Calculated properties

r2SCAN predicts that Ho₂O₂(CN₂) (P-3m1) has a mass density of 6.99 g cm⁻³ and an E_compound − E_competing phases of -70 meV per atom.

r2SCAN predicts that perovskite manganese(II) titanate has a mass density of 4.90 g cm⁻³, an E_compound − E_competing phases of 58 meV per atom and a cohesive energy of 6.06 eV per atom. In the lab, MnTiO3 (R-3) shows a density of 4.54 g/cm³ (298 K).

r2SCAN predicts that KLaS4 (P4/nbm) has a mass density of 3.35 g cm⁻³, an E_compound − E_competing phases of 16 meV per atom and a cohesive energy of 4.23 eV per atom.

r2SCAN gives TbRu₂P₂ (I4/mmm) a mass density of 9.01 g cm⁻³, an E_compound − E_competing phases of -31 meV per atom and a total DOS at the Fermi energy of 0.37 per eV per atom.

PBEsol gives IrCuBe2 (Fm-3m) a mass density of 11.25 g cm⁻³ and a total DOS at the Fermi energy of 0.29 per eV per atom.

r2SCAN gives Zn₆Ge₃Se₅S₇ (P1) a mass density of 4.38 g cm⁻³, an E_compound − E_competing phases of 23 meV per atom and a cohesive energy of 3.24 eV per atom.

r2SCAN+rVV10 predicts that In₃P₂SI (Pmn2₁) has a mass density of 4.64 g cm⁻³, an E_compound − E_competing phases of 33 meV per atom and a cohesive energy of 3.26 eV per atom.

r2SCAN+rVV10 gives TlCu₂S₂ (I4/mmm) a mass density of 7.00 g cm⁻³, an E_compound − E_competing phases of -16 meV per atom, a cohesive energy of 3.69 eV per atom and a total DOS at the Fermi energy of 0.50 per eV per atom.

r2SCAN+rVV10 predicts that CaSb₂ (calcium diantimonide) (P2₁/m) has a mass density of 5.51 g cm⁻³, an E_compound − E_competing phases of -2 meV per atom, a cohesive energy of 3.33 eV per atom and a total DOS at the Fermi energy of 0.24 per eV per atom.

r2SCAN+rVV10 gives KSnP (P3m1) a mass density of 3.57 g cm⁻³, an E_compound − E_competing phases of 14 meV per atom and a cohesive energy of 3.10 eV per atom.

r2SCAN predicts that Be4AlC3 (R-3m) has a mass density of 2.77 g cm⁻³, an E_compound − E_competing phases of 141 meV per atom, a cohesive energy of 5.33 eV per atom and a total DOS at the Fermi energy of 0.19 per eV per atom.

r2SCAN predicts that RbYMo2O8 (Pbcn) has a mass density of 4.19 g cm⁻³, an E_compound − E_competing phases of -38 meV per atom and a cohesive energy of 5.88 eV per atom.

r2SCAN+rVV10 gives ordered Cs₀.₅Rb₀.₅Cl (P4/mmm) a mass density of 3.79 g cm⁻³, an E_compound − E_competing phases of 5 meV per atom and a cohesive energy of 3.36 eV per atom.

r2SCAN predicts that NaN₅ (sodium pentazolate) (Amm2) has a mass density of 1.87 g cm⁻³, an E_compound − E_competing phases of 213 meV per atom and a cohesive energy of 4.05 eV per atom.

r2SCAN+rVV10 gives Sr₃NbSb₃O (Pnma) a mass density of 4.75 g cm⁻³, an E_compound − E_competing phases of 61 meV per atom and a cohesive energy of 4.40 eV per atom.

r2SCAN+rVV10 gives CsPb2F5 (I4/mmm) a mass density of 7.17 g cm⁻³ and a cohesive energy of 4.10 eV per atom.

BEEF-vdW predicts that beta-zirconium monosilicide has a mass density of 5.61 g cm⁻³ and a total DOS at the Fermi energy of 0.25 per eV per atom. When ZrSi (phase not stated) is measured, the density is 5.56 g/cm³ (X-ray).

r2SCAN gives Pd₆SnTe₂ (I4mm) a mass density of 9.84 g cm⁻³, an E_compound − E_competing phases of 17 meV per atom, a cohesive energy of 4.03 eV per atom and a total DOS at the Fermi energy of 0.41 per eV per atom. In experiments on Pd6SnTe2 (kojonenite, I4/mmm), the density is 10.07 g/cm³ (calculated from X-ray cell).

r2SCAN+D3 predicts that Sr2CdCl4F2 (P-4m2) has a mass density of 3.87 g cm⁻³ and an E_compound − E_competing phases of 59 meV per atom.

r2SCAN+rVV10 predicts that Tl₃NbTe₄ (I-43m) has a mass density of 7.13 g cm⁻³, an E_compound − E_competing phases of 36 meV per atom and a cohesive energy of 3.36 eV per atom.

r2SCAN gives TcIr₃PtBe₃ (I4/mmm) a mass density of 15.87 g cm⁻³, an E_compound − E_competing phases of 14 meV per atom, a cohesive energy of 6.17 eV per atom and a total DOS at the Fermi energy of 0.28 per eV per atom.

r2SCAN+rVV10 gives LiN (Immm) a mass density of 1.96 g cm⁻³, an E_compound − E_competing phases of 47 meV per atom, a cohesive energy of 3.59 eV per atom and a total DOS at the Fermi energy of 0.28 per eV per atom.

r2SCAN+rVV10 predicts that RbAuC4 (Pmma) has a mass density of 5.18 g cm⁻³, an E_compound − E_competing phases of 31 meV per atom, a cohesive energy of 5.99 eV per atom and a total DOS at the Fermi energy of 0.12 per eV per atom.

r2SCAN gives LiTmO₂ (lithium thulium oxide) (Pnma) a mass density of 7.36 g cm⁻³ and an E_compound − E_competing phases of -22 meV per atom.